Simulation summary

Task: estimate the hybrid DFT (HSE06) result for an O vacancy near the interface of amorphous Al2O3 on amorphous In3GaZn2O8 (1.4 Å into the amorphous Al2O3 from interface 2, at a site bonded to 3 Al) (remark: one site in one model).
Answer: total spin moment in charge state +2 0.00 μ_B and minimum Al–Al distance across the vacancy (q = +2) 4.40 angstrom

Q: What does hybrid DFT (HSE06) give for an O vacancy with added S near the interface of amorphous Al2O3 on amorphous InGaZnO4 (0.7 Å into the amorphous InGaZnO4 from interface 2) (remark: one site in one model)?
A: The total spin moment in charge state +2 is 0.00 μ_B, the shortest bond length of the S atom, to O, charge state +2 is 1.602 angstrom and the IAO-based partial atomic charge on S at total charge +2 is 0.41 e.

Q: What does hybrid DFT (HSE06) give for a vacant O site with NH introduced, near the interface of amorphous SiO₂ on amorphous InGaZnO₄ (z = 6.4 Å into amorphous InGaZnO₄, with z = 0 at interface 1) (remark: one site in one model; the passivant doesn't stay bonded at the defect)?
A: The total spin moment in charge state +4 is 2 μ_B and the largest atomic Hirshfeld spin population, on N, charge state +4 is 0.98 μ_B.

Task: estimate the r2SCAN+rVV10 result for one O atom on free-standing monolayer 1H-MoS2 with O in place of one S of the upper face (at the TS for diffusion through the layer) (remark: bonds of the sheet break open; changing places with one of the sheet's atoms may be far easier).
Answer: net spin magnetic moment μs 0.00 μ_B

Task: estimate the hybrid DFT (HSE06) result for an O vacancy near the interface of amorphous Al2O3 on amorphous InGa3Zn2O8 (1.2 Å into the amorphous Al2O3 from interface 2, at a site bonded to 3 Al) (remark: one site in one model).
Answer: total spin moment in charge state 0 0.00 μ_B and minimum Al–Al distance across the vacancy (q = 0) 2.70 angstrom

Task: estimate the hybrid DFT (HSE06) result for Ni on Te's site in free-standing monolayer 2H-MoTe2 (remark: may be a broken-symmetry spin state; such sites, shapes and spins missed their lab check).
Answer: total magnetic moment (spin only) in charge state 0 0.0 μ_B

Q: What does hybrid DFT (HSE06) give for a Si3≡Si• dangling bond near the Al₂O₃/Si(001) interface (0.9 Å into the silicon from its upper (001) interface with Al₂O₃ (interface 1)) (remark: one site in one model)?
A: The total spin moment in charge state +1 is 0.00 μ_B, the shortest interatomic distance from the Si atom to a bonded neighbor, Si, charge state +1 is 2.269 angstrom and the IAO-based partial atomic charge on Si at total charge +1 is 0.21 e.

Q: What does hybrid DFT (HSE06) give for free-standing single layer of 1T-SnS₂ with one adsorbed palladium atom (remark: such sites, shapes and spins missed their lab check)?
A: The total magnetic moment (spin only) in charge state +2 is 0.0 μ_B, the minimum Pd–S distance for defect charge +2 is 2.31 angstrom, the height of palladium above the surface atomic plane of the 2D layer (charge state +2) is 0.31 angstrom, the Bader (QTAIM) charge of the Pd atom, q = +2 is 0.32 e, the total magnetic moment (spin only) in charge state +1 is 1 μ_B and the minimum Pd–S distance for defect charge +1 is 2.32 angstrom.

Q: What does hybrid DFT (HSE06) give for a vacancy of In beside a vacancy of Se in free-standing monolayer InSe (remark: such sites, shapes and spins missed their lab check)?
A: The total magnetic moment (spin only) in charge state +2 is 1 μ_B, the total magnetic moment (spin only) in charge state +1 is 0.0 μ_B, the total magnetic moment (spin only) in charge state 0 is 1 μ_B and the total magnetic moment (spin only) in charge state -1 is 0.0 μ_B.

Task: estimate the hybrid DFT (HSE06) result for an adatom of O on free-standing monolayer ZrNCl (β) (remark: the same atoms are lower as another defect; such sites, shapes and spins missed their lab check).
Answer: total magnetic moment (spin only) in charge state 0 0.0 μ_B, minimum O–Cl distance for defect charge 0 1.61 angstrom, height of oxygen above the surface atomic plane of the 2D layer (charge state 0) 0.21 angstrom, Bader (QTAIM) charge of the O atom, q = 0 -0.85 e, total magnetic moment (spin only) in charge state -1 1 μ_B and minimum O–Zr distance for defect charge -1 1.96 angstrom

Task: estimate the hybrid DFT (HSE06) result for a Si dangling bond (backed by three Si) near the interface of HfO2/SiO2 on Si(001) (0.6 Å into the Si from interface 1, the upper (001) face of Si against SiO2) (remark: one site in one model).
Answer: total spin moment in charge state -1 0.00 μ_B, shortest interatomic distance from the Si atom to a bonded neighbor, Si, charge state -1 2.392 angstrom and IAO-based partial atomic charge on Si at total charge -1 -0.32 e

Task: estimate the hybrid DFT (HSE06) result for a C vacancy with N in place of Si beside it near the interface of SiO2 on the polar faces of 4H-SiC (3.8 Å from the SiO₂/4H-SiC(0001) Si-face interface (interface 1), on the 4H-SiC side) (remark: one site in one model; the defect moves or rebonds away from this site).
Answer: total spin moment in charge state -1 2 μ_B and largest atomic Hirshfeld spin population, on C, charge state -1 0.47 μ_B

Q: What does hybrid DFT (HSE06) give for an O vacancy near the interface of amorphous HfO2 on amorphous Al2O3 (5.2 Å into the amorphous HfO2 from interface 2, at a site bonded to 4 Hf) (remark: one site in one model)?
A: The total spin moment in charge state 0 is 0.00 μ_B and the minimum Hf–Hf distance across the vacancy (q = 0) is 3.24 angstrom.

Q: What does hybrid DFT (HSE06) give for V_O with added N near the a-Al₂O₃/a-InGaZn₄O₇ interface (z = 0.2 Å into amorphous InGaZn₄O₇, with z = 0 at interface 2) (remark: one site in one model)?
A: The total spin moment in charge state +3 is 2 μ_B, the shortest bond length of the N atom, to O, charge state +3 is 1.227 angstrom, the IAO-based partial atomic charge on N at total charge +3 is -0.24 e and the largest atomic Hirshfeld spin population, on N, charge state +3 is 1.01 μ_B.

Q: What does hybrid DFT (HSE06) give for V_Ge near the fully strained Si₀.₇₅Ge₀.₂₅/Si(001) heterointerface (2.1 Å into the Si₀.₇₅Ge₀.₂₅ from interface 1, site bonded to 4 Si) (remark: one site in one model)?
A: The total spin moment in charge state 0 is 0.00 μ_B and the minimum Si–Si distance across the vacancy (q = 0) is 2.97 angstrom.

Task: estimate the hybrid DFT (HSE06) result for free-standing 1T-SnSe₂ monolayer with Al at the Sn site (remark: such sites, shapes and spins missed their lab check).
Answer: total magnetic moment (spin only) in charge state 0 1 μ_B, total magnetic moment (spin only) in charge state -1 0.0 μ_B, minimum Al–Se distance for defect charge -1 2.61 angstrom and Bader (QTAIM) charge of the Al atom, q = -1 2.21 e

Task: estimate the hybrid DFT (HSE06) result for the cross-layer V_Se–N_Se complex in freestanding single-layer 2H-WSe₂ (remark: such sites, shapes and spins missed their lab check).
Answer: total magnetic moment (spin only) in charge state -1 2 μ_B, minimum N–W distance for defect charge -1 1.95 angstrom and Bader (QTAIM) charge of the N atom, q = -1 -1.45 e

Q: What does hybrid DFT (HSE06) give for O-deficient site (V_O) with 2 H added, close to the a-HfO₂/a-InGaZnO₄ interface (z = 6.3 Å into amorphous InGaZnO₄, with z = 0 at interface 1) (remark: one site in one model; the passivant doesn't stay bonded at the defect)?
A: The total spin moment in charge state +2 is 0.00 μ_B.

Task: estimate the hybrid DFT (HSE06) result for a-HfO₂/a-SiO₂ interface with a nearby oxygen vacancy (2.7 Å deep in the a-HfO₂ layer measured from interface 1, bonded to 3 Hf) (remark: one site in one model).
Answer: total spin moment in charge state +2 0.00 μ_B and minimum Hf–Hf distance across the vacancy (q = +2) 3.72 angstrom

Q: What does hybrid DFT (HSE06) give for V_O with added N near the a-HfO₂/a-InGaZn₄O₇ interface (z = 1.0 Å into amorphous HfO₂, with z = 0 at interface 1) (remark: one site in one model)?
A: The total spin moment in charge state +1 is 0.00 μ_B, the shortest bond length of the N atom, to O, charge state +1 is 1.487 angstrom and the IAO-based partial atomic charge on N at total charge +1 is -0.73 e.

Task: estimate the hybrid DFT (HSE06) result for interstitial H near the interface of SiO2 on Si(001) under 1.5% biaxial compression (z = 5.7 Å into a-SiO₂ (z = 0 at interface 1), nearest bonded atoms 1 O at q = +1 and 1 Si at q = -1) (remark: one site in one model).
Answer: total spin moment in charge state +1 0.00 μ_B, shortest bond length of the H atom, to O, charge state +1 1.052 angstrom and IAO-based partial atomic charge on H at total charge +1 0.39 e

Task: estimate the hybrid DFT (HSE06) result for V_O with added H near the a-HfO₂/a-In₃GaZn₂O₈ interface (z = 1.2 Å into amorphous In₃GaZn₂O₈, with z = 0 at interface 1) (remark: one site in one model; the passivant doesn't stay bonded at the defect).
Answer: total spin moment in charge state +2 1 μ_B, shortest bond length of the H atom, to O, charge state +2 0.995 angstrom, IAO-based partial atomic charge on H at total charge +2 0.36 e and largest atomic Hirshfeld spin population, on In, charge state +2 0.38 μ_B

Task: estimate the hybrid DFT (HSE06) result for V_O with added N near the a-HfO₂/a-InGa₃Zn₂O₈ interface (z = 5.8 Å into amorphous HfO₂, with z = 0 at interface 1) (remark: one site in one model).
Answer: total spin moment in charge state -1 0.00 μ_B, shortest bond length of the N atom, to Hf, charge state -1 1.998 angstrom and IAO-based partial atomic charge on N at total charge -1 -0.91 e

Q: What does hybrid DFT (HSE06) give for free-standing 1T-HfS₂ monolayer with Al at the Hf site (remark: such sites, shapes and spins missed their lab check)?
A: The total magnetic moment (spin only) in charge state +2 is 1 μ_B, the minimum Al–S distance for defect charge +2 is 2.20 angstrom, the Bader (QTAIM) charge of the Al atom, q = +2 is 2.34 e, the total magnetic moment (spin only) in charge state +1 is 0.0 μ_B, the minimum Al–S distance for defect charge +1 is 2.22 angstrom and the Bader (QTAIM) charge of the Al atom, q = +1 is 2.35 e.

Task: estimate the DFT (r2SCAN) result for interstitial K in Si-rich a-SiN:H (13 at.% H) (charge state +1, averaged over the lowest-energy site in each cell) (remark: the glass is a bond-switching model).
Answer: total spin moment M_tot 0 μ_B

Task: estimate the hybrid DFT (HSE06) result for an O vacancy with added F near the interface of HfO2/SiO2 on Si0.75Ge0.25(001) strained to Si (in a-SiO₂, 0.1 Å from Si₀.₇₅Ge₀.₂₅/SiO₂ interface 1 at the top Si₀.₇₅Ge₀.₂₅(001) surface) (remark: one site in one model).
Answer: total spin moment in charge state -1 0.00 μ_B, shortest bond length of the F atom, to Si, charge state -1 1.68 angstrom and IAO-based partial atomic charge on F at total charge -1 -0.60 e

Task: estimate the hybrid DFT (HSE06) result for interstitial H near the a-Al₂O₃/a-SiO₂ interface (z = 5.1 Å into a-SiO₂ (z = 0 at interface 1), nearest bonded atoms 1 O at q = +1 and 1 Si at q = -1) (remark: one site in one model).
Answer: total spin moment in charge state 0 1 μ_B, IAO-based partial atomic charge on H at total charge 0 0.01 e and largest atomic Hirshfeld spin population, on H, charge state 0 0.90 μ_B

Task: estimate the hybrid DFT (HSE06) result for Ni_Pd in a penta-PdS₂ single layer without substrate (remark: such sites, shapes and spins missed their lab check).
Answer: total magnetic moment (spin only) in charge state 0 0.0 μ_B, minimum Ni–S distance for defect charge 0 2.21 angstrom, Bader (QTAIM) charge of the Ni atom, q = 0 0.60 e, total magnetic moment (spin only) in charge state -1 1 μ_B, minimum Ni–S distance for defect charge -1 2.27 angstrom and Bader (QTAIM) charge of the Ni atom, q = -1 0.54 e

Q: What does hybrid DFT (HSE06) give for H_i near the SiO₂/Si-strained Si₀.₇₅Ge₀.₂₅(001) interface (z = 8.3 Å into Si₀.₇₅Ge₀.₂₅ from interface 1, at charge +1 1 Ge and 1 Si neighbours, at charge -1 1 Si neighbours) (remark: one site in one model)?
A: The total spin moment in charge state +1 is 0.00 μ_B, the shortest bond length of the H atom, to Si, charge state +1 is 1.57 angstrom and the IAO-based partial atomic charge on H at total charge +1 is -0.11 e.

Q: What does hybrid DFT (HSE06) give for an H interstitial near the interface of fully strained Al₀.₂₅Ga₀.₇₅N on GaN(0001) (5.0 Å into the Al0.25Ga0.75N from interface 1, the Ga face, (0001), of GaN against Al0.25Ga0.75N, bonded to 1 N at charge +1, bonded to 1 Al + 2 Ga at charge -1) (remark: one site in one model)?
A: The total spin moment in charge state +1 is 0.00 μ_B, the shortest bond length of the H atom, to N, charge state +1 is 1.006 angstrom and the IAO-based partial atomic charge on H at total charge +1 is 0.25 e.

Q: What does hybrid DFT (HSE06) give for a dangling bond on an As atom bonded to one Al, one Ga and one In, near the interface of Al₂O₃ with As-terminated In₀.₅Ga₀.₅As(001) (in In₀.₅Ga₀.₅As, 0.8 Å from the lower As-terminated In₀.₅Ga₀.₅As(001)/Al₂O₃ interface (no. 2)) (remark: one site in one model; the carrier is trapped on other atoms nearby)?
A: The total spin moment in charge state 0 is 1 μ_B, the shortest bond length of the As atom, to Ga, charge state 0 is 2.492 angstrom, the IAO-based partial atomic charge on As at total charge 0 is -0.24 e and the largest atomic Hirshfeld spin population, on As, charge state 0 is 0.45 μ_B.

Task: estimate the hybrid DFT (HSE06) result for a single oxygen vacancy near the interface between (100)-oriented orthorhombic Hf₀.₅Zr₀.₅O₂ and the amorphous SiO₂ beneath it (depth 5.9 Å into o-Hf₀.₅Zr₀.₅O₂ measured from interface 1, 1 Hf + 2 Zr coordination) (remark: one site in one model).
Answer: total spin moment in charge state +2 0.00 μ_B and shortest Hf-Zr distance across the vacancy in charge state +2 3.83 angstrom